Within the study of a defect (r2SCAN, against HSE06's band edges), the Ag interstitial ($\mathrm{Ag_{i}}$) in BiNbO$_4$ in Pnna is found to have an energy of formation of the defect with the Fermi energy at the gap centre, in the growth limit that favours it of 2.35 eV and a formation energy of the interstitial with the Fermi level at midgap, referenced to the pure element of 2.35 eV. Substitutional As on the S site (AsS) in ZnIn$_4$P$_4$S in R3m was studied in the study of a defect (r2SCAN+rVV10, against HSE06's band edges), where its energy of formation of the defect with the Fermi energy at the gap centre, in the growth limit that favours it equals -0.14 eV. The F interstitial ($\mathrm{F_{i}}$) in kawazulite (Bi$_2$Te$_2$Se) was studied in the study of a defect (r2SCAN+rVV10, against HSE06's band edges), where its energy of formation of the defect with the Fermi energy at the gap centre, in the growth limit that favours it equals 1.10 eV and its formation energy of the interstitial with the Fermi level at midgap, referenced to the pure element equals -2.21 eV. Within the study of a defect (r2SCAN, against HSE06's band edges), the Na interstitial ($\mathrm{Na_{i}}$) in Zn$_3$TeS$_2$ in Cc is found to have an energy of formation of the defect with the Fermi energy at the gap centre, in the growth limit that favours it of 1.23 eV and a formation energy of the interstitial with the Fermi level at midgap, referenced to the pure element of 0.10 eV. Within the study of a defect (r2SCAN+rVV10, against HSE06's band edges), the Cl interstitial ($\mathrm{Cl_{i}}$) in Ag$_2$CdSnSe$_3$S in Cm is found to have an energy of formation of the defect with the Fermi energy at the gap centre, in the growth limit that favours it of 1.91 eV and a formation energy of the interstitial with the Fermi level at midgap, referenced to the pure element of 0.47 eV. Interstitial H in C4P2F12 in P-1 was studied in the study of a defect (r2SCAN+rVV10, against HSE06's band edges), where its energy of formation of the defect with the Fermi energy at the gap centre, in the growth limit that favours it equals 1.09 eV. Substitutional Ti on the As site (TiAs) in As$_{16}$S$_{17}$ in P1 was studied in the study of a defect (r2SCAN+rVV10, against HSE06's band edges), where its energy of formation of the defect with the Fermi energy at the gap centre, in the growth limit that favours it equals 1.62 eV. The Cu interstitial ($\mathrm{Cu_{i}}$) in Cd$_2$B$_2$O$_5$ in P$\bar{1}$ was studied in the study of a defect (r2SCAN, against HSE06's band edges), where its energy of formation of the defect with the Fermi energy at the gap centre, in the growth limit that favours it equals 0.90 eV and its formation energy of interstitial Cu at mid-gap, referenced to elemental Cu equals 0.90 eV. Within the study of a defect (r2SCAN, against HSE06's band edges), the P interstitial ($\mathrm{P_{i}}$) in SnSi$_2$O$_6$ in C2/c is found to have an energy of formation of the defect with the Fermi energy at the gap centre, in the growth limit that favours it of 4.70 eV and a formation energy of the interstitial with the Fermi level at midgap, referenced to the pure element of 2.95 eV. Within the study of a defect (r2SCAN, against HSE06's band edges), the Fe interstitial ($\mathrm{Fe_{i}}$) in BeZnSi$_2$P$_4$ in I$\bar{4}$ is found to have an energy of formation of the defect with the Fermi energy at the gap centre, in the growth limit that favours it of 2.15 eV and a formation energy of the interstitial with the Fermi level at midgap, referenced to the pure element of 1.88 eV. The H interstitial ($\mathrm{H_{i}}$) in ordered Sn$_{0.5}$Ge$_{0.5}$Te in Pm was studied in the study of a defect (r2SCAN+rVV10, against HSE06's band edges), where its energy of formation of the defect with the Fermi energy at the gap centre, in the growth limit that favours it equals 1.36 eV. The H interstitial ($\mathrm{H_{i}}$) in CuBC$_4$N$_4$ in P$\bar{4}$3m was studied in the study of a defect (r2SCAN, against HSE06's band edges), where its energy of formation of the defect with the Fermi energy at the gap centre, in the growth limit that favours it equals 1.61 eV. Within the study of a defect (r2SCAN, against HSE06's band edges, with one trapped carrier's self-interaction removed), the Li interstitial ($\mathrm{Li_{i}}$) in ordered Ga$_{0.25}$Al$_{1.75}$O$_3$ in R$\bar{3}$ is found to have an energy of formation of the defect with the Fermi energy at the gap centre, in the growth limit that favours it of 1.87 eV and a formation energy of the interstitial with the Fermi level at midgap, referenced to the pure element of -0.47 eV. The Al interstitial ($\mathrm{Al_{i}}$) in YScO$_3$ in Ibca was studied in the study of a defect (r2SCAN, against HSE06's band edges, with one trapped carrier's self-interaction removed), where its energy of formation of the defect with the Fermi energy at the gap centre, in the growth limit that favours it equals -0.86 eV and its formation energy of the interstitial with the Fermi level at midgap, referenced to the pure element equals -1.07 eV. Within the study of a defect (r2SCAN, against HSE06's band edges), interstitial Cu in Sc4Hf3O12 in P-1 is found to have an energy of formation of the defect with the Fermi energy at the gap centre, in the growth limit that favours it of 2.73 eV and a formation energy of the interstitial with the Fermi level at midgap, referenced to the pure element of 2.73 eV. Within the study of a defect (r2SCAN, against HSE06's band edges), the F interstitial ($\mathrm{F_{i}}$) in Ag$_6$SiO$_4$(SO$_4$) in I4$_1$/amd is found to have an energy of formation of the defect with the Fermi energy at the gap centre, in the growth limit that favours it of 1.62 eV and a formation energy of the interstitial with the Fermi level at midgap, referenced to the pure element of -0.90 eV. Substitutional Bi on the Te site (BiTe) in CuZn$_2$AlTe$_4$ in I$\bar{4}$2m was studied in the study of a defect (r2SCAN, against HSE06's band edges, with one trapped carrier's self-interaction removed), where its energy of formation of the defect with the Fermi energy at the gap centre, in the growth limit that favours it equals 1.28 eV. Within the study of a defect (r2SCAN, against HSE06's band edges), the S interstitial ($\mathrm{S_{i}}$) in SrCaZn$_2$As$_3$ in C2/m is found to have an energy of formation of the defect with the Fermi energy at the gap centre, in the growth limit that favours it of 2.64 eV and a formation energy of the interstitial with the Fermi level at midgap, referenced to the pure element of 0.22 eV. The P interstitial ($\mathrm{P_{i}}$) in Ba$_3$Mo$_2$O$_9$ in R$\bar{3}$c was studied in the study of a defect (r2SCAN, against HSE06's band edges), where its energy of formation of the defect with the Fermi energy at the gap centre, in the growth limit that favours it equals 2.59 eV and its formation energy of the interstitial with the Fermi level at midgap, referenced to the pure element equals -0.47 eV. Within the study of a defect (r2SCAN+rVV10, against HSE06's band edges), the H interstitial ($\mathrm{H_{i}}$) in ordered CdTe$_{0.875}$Se$_{0.125}$ in F$\bar{4}$3m is found to have an energy of formation of the defect with the Fermi energy at the gap centre, in the growth limit that favours it of 1.66 eV. Within the study of a defect (r2SCAN, against HSE06's band edges), the Be interstitial ($\mathrm{Be_{i}}$) in Zr$_5$Ti$_7$O$_{24}$ in Pc is found to have an energy of formation of the defect with the Fermi energy at the gap centre, in the growth limit that favours it of -1.37 eV and a formation energy of the interstitial with the Fermi level at midgap, referenced to the pure element of -3.32 eV. Within the study of a defect (r2SCAN, against HSE06's band edges), substitutional Cd on the Si site (CdSi) in 6H-SiC in P6$_3$mc is found to have an energy of formation of the defect with the Fermi energy at the gap centre, in the growth limit that favours it of 5.41 eV. Within the study of a defect (r2SCAN, against HSE06's band edges), interstitial H in LiNbO3-type ZnSnO3 in R3c is found to have an energy of formation of the defect with the Fermi energy at the gap centre, in the growth limit that favours it of -0.35 eV. Within the study of a defect (r2SCAN+rVV10, against HSE06's band edges), the H interstitial ($\mathrm{H_{i}}$) in InRe$_4$C$_{14}$O$_{14}$I$_3$ in P$\bar{1}$ is found to have an energy of formation of the defect with the Fermi energy at the gap centre, in the growth limit that favours it of 1.85 eV. Within the study of a defect (r2SCAN, against HSE06's band edges), substitutional N on the S site (NS) in CaZnOS in P6$_3$mc is found to have an energy of formation of the defect with the Fermi energy at the gap centre, in the growth limit that favours it of 1.70 eV. Within the study of a defect (r2SCAN, against HSE06's band edges, with one trapped carrier's self-interaction removed), substitutional Tl on the Mg site (TlMg) in chalcopyrite MgGeP$_2$ is found to have an energy of formation of the defect with the Fermi energy at the gap centre, in the growth limit that favours it of 0.65 eV. The Na interstitial ($\mathrm{Na_{i}}$) in In$_2$SnS in I$\bar{4}$2d was studied in the study of a defect (r2SCAN+rVV10, against HSE06's band edges), where its energy of formation of the defect with the Fermi energy at the gap centre, in the growth limit that favours it equals 0.78 eV and its formation energy of the interstitial with the Fermi level at midgap, referenced to the pure element equals -0.78 eV. The S interstitial ($\mathrm{S_{i}}$) in AgCuCdGeSe$_4$ in I$\bar{4}$ was studied in the study of a defect (r2SCAN, against HSE06's band edges), where its energy of formation of the defect with the Fermi energy at the gap centre, in the growth limit that favours it equals 2.13 eV and its formation energy of the interstitial with the Fermi level at midgap, referenced to the pure element equals 1.43 eV. Interstitial Li in MgZn2S3 in Cmc21 was studied in the study of a defect (r2SCAN, against HSE06's band edges), where its energy of formation of the defect with the Fermi energy at the gap centre, in the growth limit that favours it equals 0.50 eV and its formation energy of the interstitial with the Fermi level at midgap, referenced to the pure element equals -0.78 eV. Within the study of a defect (r2SCAN+rVV10, against HSE06's band edges), interstitial Mg in Ag2CdSnS4 in Pm is found to have an energy of formation of the defect with the Fermi energy at the gap centre, in the growth limit that favours it of 1.09 eV and a formation energy of the interstitial with the Fermi level at midgap, referenced to the pure element of -2.11 eV. Within the study of a defect (r2SCAN, against HSE06's band edges), the P interstitial ($\mathrm{P_{i}}$) in gamma-Ca$_2$GeO$_4$ is found to have an energy of formation of the defect with the Fermi energy at the gap centre, in the growth limit that favours it of 5.11 eV and a formation energy of the interstitial with the Fermi level at midgap, referenced to the pure element of 2.75 eV. Within the study of a defect (r2SCAN, against HSE06's band edges), the Si interstitial ($\mathrm{Si_{i}}$) in Ca$_2$Ge$_7$O$_{16}$ in P$\bar{4}$b2 is found to have an energy of formation of the defect with the Fermi energy at the gap centre, in the growth limit that favours it of 2.29 eV and a formation energy of the interstitial with the Fermi level at midgap, referenced to the pure element of -1.37 eV.